Simulation summary

Q: What does RPBE give for substitutional Mo on the Al sublattice at the NiAl(110)/bcc Ta(110) coincidence interface (interfacial solute density of one atom per 0.70 nm², 2:3 surface cells in coincidence at 0°, tantalum layer strained by 0.1% and 0.1%) (remark: the same calculation in r2SCAN missed its lab check; an idealized interface, with no sites tried inside the Ta; the conductor would break within itself first)?
A: The Rice-Wang ΔW_sep per solute, solute retained on the cleaved Ta surface (< 0 embrittling) is 1.69 eV.

Q: What does RPBE give for cubic Ru in Fm-3m, No. 225 (uniaxial tension along [100] superimposed on a constant hydrostatic tensile stress of 2 GPa, other stress components relaxed, stress and strain relative to the hydrostatic state) (remark: past the first instability in r2SCAN)?
A: The tensile stress (true) at 7.5% extension is 21.5 GPa, the tensile stress (true) at 10% extension is 27.5 GPa, the tensile stress (true) at 12.5% extension is 32.8 GPa, the tensile stress (true) at 15% extension is 37.1 GPa, the tensile stress (true) at 17.5% extension is 40.2 GPa and the tensile stress (true) at 20% extension is 42.0 GPa.

Q: What does binary-encounter-Bethe (BEB) theory on G0W0 levels//ωB97X-D3(BJ) give for gaseous MoCp2Cl (name: chlorobis(cyclopentadienyl)molybdenum) (remark: not checked against measurements)?
A: The electron-impact ionisation rate coefficient for Maxwellian electrons at kT = 2 eV is 2.6e-15 m³/s, the electron-impact ionisation rate coefficient for Maxwellian electrons at kT = 3 eV is 1.4e-14 m³/s, the electron-impact ionisation rate coefficient for Maxwellian electrons at kT = 5 eV is 6.7e-14 m³/s and the electron-impact ionisation rate coefficient for Maxwellian electrons at kT = 10 eV is 2.8e-13 m³/s.

Q: What does PBEsol on r2SCAN geometries give for Bi substituted at the W position in non-crystalline W₂C (avg. over sites) (remark: not checked against measurements; a learned potential made the glass; some hops don't start from their lowest state; some hops differ from the host atom's; only 2 sites gave a value; sites were chosen for an easy hop of the host's atom)?
A: The binding energy of the solute–V_W pair at neighbouring sites (positive = bound) is 0.44 eV and the activation energy of the vacancy hop relative to that of W itself (difference in barriers minus vacancy binding) is -1.35 eV.

Q: What does r2SCAN give for atomic silicon adsorbed on the Si-terminated (112) surface of MoSi₂ in the C11b structure (lowest-energy displacement pattern found for the top atoms in the termination's own unit cell) (remark: not checked against measurements; may depend on the cell's size; this form of the face wouldn't be stable in equilibrium)?
A: The jump attempt frequency across [11-1] in Vineyard's harmonic transition state theory is 11 THz and the magnitude of the imaginary mode frequency at the saddle point for the hop across [11-1] is 1.0 THz.

Q: What does r2SCAN-D4//ωB97X-D3(BJ) give for the gas-phase ligand substitution of W(CH₃)₆ with SiH₃N(CH₃)₂, giving W(N(CH₃)₂)(CH₃)₅ and releasing SiH₃CH₃ (remark: not checked against measurements)?
A: The enthalpy of activation at 298 K (singlet pathway, from separated reactants) is 150.2 kJ mol⁻¹.

Q: What does r2SCAN on HSE06 geometries give for the Si_{Ge}–Hᵢ center in alpha-Ge (at the measured lattice, charge 0, spin 1/2, about C3v symmetry, nucleus: Ge with 4 Ge at 2.44 to 2.45 Å, 7.66 Å from the atom with the most spin, mean of 3 alike) (remark: this charge is never the stable one; probably depends on the cell's size)?
A: The Voronoi atomic spin population ρ is 0.008 electrons.

Q: What does PBEsol on HSE06 geometries give for the Re_{Ti} defect in rutile TiO₂ in P4₂/mnm, No. 136 (charge 0, spin 3/2, about D2h symmetry, nucleus: Ti with 6 O at 1.93 to 1.99 Å, 3.58 Å from the atom with the most spin, mean of 4 alike)?
A: The Voronoi atomic spin population ρ is 0.043 electrons.

Task: estimate the DD-PBE0 on HSE06 geometries result for the Feᵢ defect in zinc-blende GaAs (charge +1, spin 3/2, about C3v symmetry, nucleus: As with 4 Ga at 2.47 to 2.53 Å and 1 Fe at 2.78 Å, 2.78 Å from the atom with the most spin, mean of 3 alike) (remark: the isotropic part lacks core polarization).
Answer: ⁷⁵As isotropic hyperfine coupling constant a_iso 30.6 MHz and ⁷⁵As anisotropic HFCC (A∥ − A_iso)/2 1.97 MHz

Q: What does HSE06 on r2SCAN geometries give for a 3C-SiC crystal (F-43m) with 1.8×10²¹ indium atoms per cubic centimeter incorporated on 3.7% of its carbon sites (neutral dopants in a periodic supercell, undoped r2SCAN lattice parameters, without SOC) (remark: not checked against measurements; dopant states pin the Fermi level, so the carrier count is an estimate)?
A: The theoretical mean energy of the minority-spin In p level in the gap above the valence band edge is 1.25 eV, the theoretical bottom of the minority-spin indium p level in the gap above the valence band edge is 1.22 eV, the theoretical upper edge of the minority-spin indium p level in the band gap above the valence-band maximum is 1.28 eV, the occupancy of the minority-spin in-gap In p level is 100 % and the share on In of the minority-spin In p level in the gap is 37 %.

Q: What does RPBE on rescaled r2SCAN geometries give for P bound to a monovacancy in hexagonal Ti in P6₃/mmc, No. 194 (P coordinated by 12 Ti, vacancy formation energy included, P referenced to gas-phase P2) (remark: not checked against measurements)?
A: The energy of solution ΔE_sol (ZPE not included) is -2.22 eV and the ZPE-corrected solution energy (ZPE from r2SCAN) is -2.21 eV.

Task: estimate the r2SCAN ΔSCF on r2SCAN+rVV10 geometries result for a surface O atom (bonded to O and 3 La; 1.4 Å below the adsorbate-free surface's top heavy atom) beside reacted SF6 (split into F4S (on La) and 2 × F (on La)) on bare h-La₂O₃(0001) (surface coverage 0.83 nm⁻²) (remark: its lab check passed, but had no case like this; the substrate's O line converged slowly; other products may be lower; a little less sure, as it converged slowly).
Answer: O 1s binding energy shift relative to the substrate peak 3.03 eV and O 1s XPS shift due to final-state effects, measured from the substrate's own peak 0.42 eV

Q: What does HSE06 give for the Ta_{Hf} defect in Hf1 O4 Zr1 in Pc, No. 7 (polar orthorhombic phase, Hf and Zr in alternate (001) planes, charge -2, spin 1/2, about C1 symmetry, nucleus: Zr with 7 O at 2.04 to 2.25 Å, 3.4 Å from the atom with the most spin) (remark: hardly checked against measurements for such a metal; this charge is never the stable one; the isotropic part lacks core polarization)?
A: The Zr-91 spin-dipolar hyperfine constant A_dip (A∥ = A_iso + 2A_dip) is 0.84 MHz.

Task: estimate the ωB97M-V/C-PCM//B3LYP-D4 result for the aqueous reaction Si(NH₂)₂(OH)-NHSiH₃ + HF₂⁻ (Si–N scission, SiN_x cluster model) (plus 2 explicit H2O, etchant conc. 1 M, proceeding associatively) (remark: this method missed its lab check; probably overstates the barrier, as another protonated group would leave first; ωB97M-V's Si-N barriers are far below those from measured etch rates).
Answer: Gibbs free energy barrier at 25 °C (largest rise from the reactants or any preceding minimum) 67.0 kJ mol⁻¹ and common logarithm of the transition-state theory (TST) rate per bond per second in 1 molar etchant at 25 °C 1.1

Q: What does DD-RSH-CAM give for interstitial Cl in Al7BN8 in Cm (an ordered alloy)?
A: The shortest Cl–Al bond length, q = +4 is 2.19 Å and the shortest Cl–B bond length, q = -3 is 1.79 Å.

Q: What does harmonic transition-state theory on rev-vdW-DF2 give for the reaction Al(CH3CH(CH2)CH3)3F* → Al(CH3CH(CH2)CH3)3* + F* on Al/Ru-terminated RuAl(110) (remark: this method missed its lab check on barriers)?
A: The log10 of the forward rate constant in s⁻¹ at 200 °C is 6.8, the log10 of the forward rate constant in s⁻¹ at 300 °C is 7.7, the log10 of the forward rate constant in s⁻¹ at 400 °C is 8.4 and the log₁₀(k_−1/s⁻¹), reverse step, per site with θ = 1 for each reacting adsorbate, T = 300 °C is 5.1.

Q: What does r2SCAN+rVV10 give for polar orthorhombic (Pca21) HfO2 with Al on 6.25% of the cation sites and Ta on 6.25% of the cation sites (clamped to the polar phase's (001) plane at -2% biaxial strain, in its own lowest orientation, one quasi-random Hf28Al2Ta2O64 cell) (remark: not checked against measurements)?
A: The energy above the polar Pca2_1 film is -14.0 meV per formula unit.

Task: estimate the r2SCAN+rVV10 on r2SCAN geometries result for cleavage along a (100) plane doped with Hf at Cu sites in cubic Cu in Fm-3m, No. 225 (Γ_Hf = 3.92 nm⁻² (1 per 4 primitive 2D cells), cell charge q = 0, cleaved between atomic planes spaced by 1.79 Å) (remark: not checked against measurements).
Answer: change in rigid work of separation per Hf atom relative to the pure crystal 0.27 eV, peak cohesive stress in unrelaxed cleavage, approximated by the stress at r2SCAN's peak-stress opening 25.5 GPa and relative change in peak traction compared with the pure crystal, estimated at the r2SCAN peak opening 1.1 %

Q: What does HSE06 give for oxygen interstitial near the heterointerface of an amorphous Al₂O₃ film on amorphous InGa₃Zn₂O₈ (host a-InGa₃Zn₂O₈, depth from interface 2: 6.9 Å, bonded neighbors: 2 O at q = +2, 1 Ga and 2 In at q = -2) (remark: one site in one model; a metastable level; includes a wider rearrangement of the stack; the defect moves or rebonds away from this site; not converged with the cell's size; its depth differs with its charge; this method missed its lab check)?
A: The 0/-1 trap level above the valence band edge of amorphous InGa₃Zn₂O₈ is 1.98 eV, the separation between the amorphous InGa₃Zn₂O₈ conduction-band edge and the 0/-1 trap level, EC − Et is 0.88 eV, the 0/-1 trap level above the valence band edge of amorphous Al₂O₃ is 1.56 eV, the separation between the amorphous Al₂O₃ conduction-band edge and the 0/-1 trap level, EC − Et is 3.88 eV, the -1/-2 trap level above the valence band edge of amorphous InGa₃Zn₂O₈ is 1.34 eV and the separation between the amorphous InGa₃Zn₂O₈ conduction-band edge and the -1/-2 trap level, EC − Et is 1.52 eV.

Q: What does optB88-vdW on rev-vdW-DF2 geometries give for an ordered monolayer of the carboxylic acid C13H26O2 (R-COOH → RCOO* + ½ H2, R = dodecyl) on bare CoSi2(111), ending in a Si-Co-Si trilayer (remark: not checked against measurements; a small difference, which magnifies errors)?
A: The energy change per molecule added on taking the packing density from 3.28 to 4.10 per nm² (negative if energy is released) is -3.8 eV.

Q: What does r2SCAN give for an H atom (neighbours Ga at 1.55 Å (which has 3 O); nearest O at 2.55 and 2.60 Å) at an O vacancy holding two H (charge 0; as two H on metals; the missing O was bonded to 2 Ga and 1 Zn; nearest metals Ga at 1.8 Å, Ga at 2.4 Å, Zn at 2.6 Å, Ga at 3.0 Å and Ga at 3.6 Å) in amorphous In-Ga-Zn oxide (In:Ga:Zn = 1:4:1) (remark: such values missed their lab check, which had only other elements; a learned potential made the glass; includes a lasting rearrangement of the glass)?
A: The ²H quadrupolar coupling constant (C_Q) is 0.079 MHz and the quadrupolar asymmetry parameter ηQ is 0.06.

Task: estimate the r2SCAN result for an O atom (neighbours Ga at 1.81 Å (which has 4 O), Ga at 1.84 Å (4 O), Zn at 2.11 Å (4 O); 3.52 Å from the defect) at an O vacancy (charge +2; the missing O was bonded to 2 Ga and 1 Zn; nearest metals Zn at 2.5 Å, Ga at 2.9 Å, Ga at 2.9 Å, Zn at 2.9 Å and Ga at 3.1 Å) in gallium zinc oxide (amorphous, 1 Ga per 1 Zn) (remark: not checked against measurements; a learned potential made the glass; includes a lasting rearrangement of the glass; without the cell's charged background, about 0.2 eV higher per unit of positive charge; with the core hole its sign may differ).
Answer: initial-state oxygen 1s core-electron binding energy minus its mean value in the film without defects -0.49 eV and O 1s binding energy shift in the initial-state approximation, relative to the same atom without the defect -0.98 eV

Q: What does r2SCAN with half a core hole give for an O atom (of a hydroxyl; neighbours Ga at 1.88 Å (which has 4 O), Zn at 2.07 Å (5 O); H at 0.969 Å; 0.97 Å from the defect) at interstitial H (charge +1; as a hydroxyl; nearest metals Ga at 2.4 Å, Zn at 2.5 Å, Ga at 2.8 Å, Zn at 2.9 Å and Ga at 3.1 Å) in amorphous mixed oxide of indium, gallium and zinc in the atomic proportions 3:2:1 (broadening of 1 eV, energy axis shifted so the ZnO peak matches experiment) (remark: not checked against measurements; a learned potential made the glass)?
A: The cross-section at the top of the only O K-edge NEXAFS peak is 1.25 Mb.

Task: estimate the HSE06 on r2SCAN+rVV10 geometries result for Li/Si co-substituted AlN in the layered hexagonal phase, kept flat, with cation-site fractions of 12.5% and 25%, respectively (σ = 0, single SQS configuration, Al₃₀Si₁₂Li₆N₄₈) (remark: not checked against measurements).
Answer: relative energy with respect to the wurtzite phase 219.6 meV per formula unit